DFT results

TiSi2 (Strukturbericht C54), (113) twin boundary, B on Si site, most stable site, one solute atom per 0.72 nm², with a the shortest axis and c the longest
functional: r2SCAN meta-GGA
smallest B-Si spacing around the B solute: 2.04 Å
smallest B-Ti spacing around the B solute: 2.46 Å
B solute charge from Bader analysis: -1.91 e
atomic volume of the B solute (Voronoi): 11.4 Å3

4H-silicon carbide, Cu_{Si} defect, minimum-energy configuration at every charge state
functional: r2SCAN meta-GGA
remark: not checked against measurements
trace of the relaxation volume tensor for q = -2, E_F at the VBM: 4.4 Å3
Ω_rel for q = -2 with E_F at the conduction-band minimum: 3.7 Å3
linear strain dependence of the formation energy under in-plane biaxial tension on (001), defect charge -2, Fermi level pinned at the valence band edge: -18 meV/%
dE_f/dε for uniaxial stress ∥ [100] (ε > 0 in tension, q = -2, E_F = E_VBM, min. over orientations): -47 meV/%
max. dE_f/dε over orientations (uniaxial stress ∥ [100], tensile ε > 0, q = -2, E_F = E_VBM): 13 meV/%

interstitial H near the interface of amorphous Al2O3 on amorphous InGa3Zn2O8, 1.4 Å into the amorphous InGa3Zn2O8 from interface 2, bonded to 1 O at charge +1, bonded to 2 Ga at charge -1
functional: HSE06 hybrid DFT
remark: one site in one model
net spin moment, q = -1: 0.00 μ_B
shortest bond length of the H atom, to Ga, charge state -1: 1.8 Å
IAO partial charge on H (charge state -1): -0.23 e

SiO2/4H-SiC structure with polar interfaces, O vacancy (charge +2; 3.8 Å into the amorphous SiO2 from the interface at the C face (000-1) of 4H-SiC; nearest its centre are O at 2.3 Å, Si at 2.6 Å and O at 2.8 Å) in a stack
functional: PBEsol on HSE06 geometries
remark: atoms' shifts narrowly missed their lab check; one small model of the interface; atoms move off their sites
initial-state O 1s BE with the defect minus that without it, for one atom 2.3 Å from the defect center: 1.93 eV
initial-state Si 2p BE with the defect minus that without it, for one atom 2.6 Å from the defect center: 1.76 eV
initial-state O 1s BE with the defect minus that without it, for one atom 2.8 Å from the defect center: 1.43 eV
initial-state O 1s BE with the defect minus that without it, for one atom 2.9 Å from the defect center: 1.73 eV
defect-induced chemical shift of the oxygen 1s binding energy (initial state, one atom, 3rd highest value among 3 environments at 3.0 Å from the defect centre): 0.96 eV
initial-state O 1s BE shift due to the defect for the atom with the 2nd highest of 3 distinct values 3.0 Å from its center: 1.15 eV

InGaZnO4 in a low-density amorphous state at 5.53 g/cm³, Ga atom (bonded to 5 O; 3.24 Å from the defect) at an O vacancy (charge 0; the missing O was bonded to 3 In and 1 Ga; nearest metals In at 1.5 Å, Ga at 1.8 Å, In at 2.6 Å, In at 2.7 Å and Ga at 3.2 Å)
functional: r2SCAN meta-GGA
remark: such values missed their lab check; a learned potential made the glass; includes a lasting rearrangement of the glass
NQCC C_Q for Ga-71: 13.3 MHz
EFG asymmetry parameter η: 0.59

clean anatase TiO2(101) with adsorbed CH3F, molecular adsorbate, areal density 0.86 nm⁻²
functional: r2SCAN+rVV10
shortest bond length between an F atom of the adsorbate and an Ti atom of the surface: 2.25 Å
largest Δd(C-F) on adsorption: 0.036 Å
largest Δd(C-H) on adsorption: -0.004 Å

dissociative electron attachment to gas-phase ZnFBr yielding F⁻ and ZnBr
functional: B2GP-PLYP-D3(BJ)//ωB97X-D3(BJ)
remark: not checked against measurements
thermochemical reaction threshold ΔE(0 K): 1.73 eV

[AuCl4]⁻(aq), square-planar geometry, singlet state
functional: B3LYP-D4/C-PCM with no outer waters
Au–Cl bond length: 2.335 Å

loss of PF3 from gas-phase IrCl(PF3)2⁺ to form IrCl(PF3)⁺
functional: ωB97M-V//ωB97X-D3(BJ)
remark: not checked against measurements
E_diss at 0 K: 2.29 eV

CH3OH(ads) → CH2OH(ads) + H(ads) on the Ir(211) surface
functional: r2SCAN+rVV10//rev-vdW-DF2
remark: the same calculation in rev-vdW-DF2 missed its lab check
activation energy from the adsorbed reactant: 0.39 eV
TS energy vs. gas-phase reactant: -0.72 eV

In-Ga-Zn oxide (amorphous, 4:2:3 metal atomic ratio), O atom (of a hydroxyl; neighbours In at 2.08 Å (which has 5 O), In at 2.10 Å (6 O); H at 1.013 Å; 1.01 Å from the defect) at interstitial H (charge -1; as a hydroxyl; nearest metals In at 2.6 Å, In at 2.7 Å, In at 2.8 Å, In at 2.8 Å and Zn at 3.1 Å)
functional: r2SCAN meta-GGA
remark: not checked against measurements; a learned potential made the glass; it may ionize in a larger cell; metals trap two of the electrons, and in HSE06 such forms are almost never as stable as charge +1; includes a lasting rearrangement of the glass; without the cell's charged background, about 0.2 eV higher per unit of positive charge; with the core hole its sign may differ
initial-state O 1s core-level binding energy shift relative to the O average in the defect-free film: 0.12 eV
ΔE_B(O 1s, initial state) with respect to the same site in the defect-free cell: 0.30 eV

α-AlF3(11-20), reaction Al(acac)3* → Al vacancy + Al(acac)3(g) at a top Al atom (originally bonded to 5 F), 1.39 nm² surface cell
functional: rev-vdW-DF2//r2SCAN+rVV10
remark: not checked against measurements; a state may be metastable
energy required for desorption of the etch product: 3.61 eV